First-principles data

According to GW (G0W0@r2SCAN), V substituting for Zr in Zr2N2O (Immm) (under +3% of biaxial strain in the (100) plane (on the ordered crystal's own axes), 25% V) has a calculated energy separation between the highest filled and lowest empty states of 1.397 eV. At the DFT-LDA level, the (0001) surface plane of PtCu<sub>3</sub> (P6<sub>3</sub>/mmc) (8.4 Å film) shows a near-Fermi-level density of states (DOS, window half-width ≈ 0.2 eV) of 0.383 states/eV per atom. At the GGA-PBEsol level, Zn substituting for Cd (site 3 of 3) in Cd3AsI3 (Pm) (1 in 12) shows a substitution energy E<sub>sub</sub> of -0.1 eV. At the HSE03 level, the (010) surface plane of Cs<sub>2</sub>PbSn<sub>2</sub>Te<sub>4</sub> (C2/m) (6.6 Å film) shows an ionization potential (IP) of 4.3 eV.